* KO2Cl (space group Cmcm): r2SCAN0 calculated widest gap near the Fermi level 5.217 eV, calculated gap between filled and empty levels 5.217 eV
* Ga2In3BAsSb5 (space group Pmm2): r2SCAN density of states within about 0.4 eV of the Fermi level 0.056 states/eV per atom, energy of mixing from Ga2B4AsSb5 and Ga2In4AsSb5 in the Pmm2 structure 64.73 meV/atom
* ZrIr (space group Cmcm), (001) surface, 4.3 Å film: r2SCAN+SOC density of states within about 0.2 eV of the Fermi level 0.636 states/eV per atom
* MnNi$_3$S$_4$ (space group P$\bar{4}$3m), Sb incorporated on the Mn sublattice, substituted fraction x = 1/4: r2SCAN substitution energy 4.99 eV
* SrScCuSeTe2 (space group Cmcm), (110) surface, 7.9 Å film: PET-OMat-S (machine-learned potential) surface energy 0.38 J/m²
* Pt$_4$In (space group Imma), (001) surface plane, 6.9 Å thick layer: r2SCAN work function 4.59 eV
* cubic scandium oxide, Ta incorporated on the Sc sublattice (site 1 of 2), substituted fraction x = 1/16: HSE06 (remark: doubtful) net spin moment of the cell 2 μB
* HfNiGe$_2$ (space group P4/nmm), neutral Hf on the Ni site, calculated in a cell of 32 atoms: HSE06 density of states within about 0.4 eV of the Fermi level 0.381 states/eV per atom
* Ti$_2$GaN MAX phase, In incorporated on the Ti sublattice, substituted fraction x = 1/16: N12 density of states within about 0.4 eV of the Fermi level 0.475 states/eV per atom
* LuPdAs (space group P31m), neutral Pd on the Lu site, 27-atom supercell, referenced to the pure elements: HSE06 (remark: doubtful: it includes the strain energy of another functional's geometry) defect formation energy 3.08 eV
* FePt$_2$Au (space group R$\bar{3}$m), (11$\bar{2}$0) surface plane, 8.3 Å thick layer: r2SCAN net moment 1.01 μB per atom
* Pt$_5$S$_4$Se$_3$Te$_3$ (space group P1), neutral vacant Se site (site 1 of 3), calculated in a cell of 30 atoms: rVV10 density of states within about 0.4 eV of the Fermi level 0.332 states/eV per atom
* CsBC$_4$N$_4$ (space group C2/c), neutral vacant B site, calculated in a cell of 40 atoms: HSE06 mean outward shift of the defect site's first shell of neighbours -0.218 Å, largest shift of a host atom 0.872 Å
* Ba8ZnGa2 (space group C2/m): r2SCAN volume 43.4 Å³ per atom
* LuFe$_2$ (space group P6$_3$/mmc), neutral vacant Fe site (site 1 of 2), Fe-rich case, periodic cell with 36 atoms: r2SCAN (remark: doubtful: it includes the strain energy of another functional's geometry) defect formation energy 1.81 eV
* ZnAlAsSe (space group R3m), (11$\bar{2}$0) surface plane, 6.0 Å thick layer: HSE12s calculated smallest direct gap 1.698 eV
* Mo$_4$Cr$_3$ (space group I4/mmm), (100) surface plane, 6.0 Å thick layer: HSE06 density of states within about 0.2 eV of the Fermi level 0.687 states/eV per atom
* In$_2$GaAl$_3$P$_6$ (space group Pm), Ge incorporated on the In sublattice (site 2 of 2), substituted fraction x = 1/4: mBEEF (remark: doubtful) net spin moment of the cell 0.109 μB, largest spin moment on one atom 0.020 μB
* orthorhombic LaYO3 (space group Pnma), (100) surface, 12.1 Å film: TASK ionization potential 5.07 eV
* Mo$_2$Ru$_5$ (space group R$\bar{3}$m), (0001) surface plane, 15.5 Å thick layer: r2SCAN density of states within about 0.2 eV of the Fermi level 1.093 states/eV per atom
* Mg$_3$ZrCu$_8$ (space group P3m1): HSE12s density of states within about 0.4 eV of the Fermi level 0.362 states/eV per atom
* Mn$_5$Al$_8$ (space group R3m), Fe incorporated on the Al sublattice (next to 9 Al and 3 Mn), substituted fraction x = 1/16: PBEsol lattice constant a 12.28 Å, lattice constant c 7.696 Å, mean distance from the doped site to its 12 nearest neighbours 2.516 Å, change in volume per atom -1.989 %
* Sc$_3$Pt$_7$Si$_4$ (space group P$\bar{1}$), neutral Sc on the Pt site (next to 2 Si), calculated in a cell of 28 atoms: r2SCAN largest shift of a host atom 0.202 Å
* H4NI (space group P4/nmm): PET-OMat-S+D3(BJ) (machine-learned potential) volume 13.0 Å³ per atom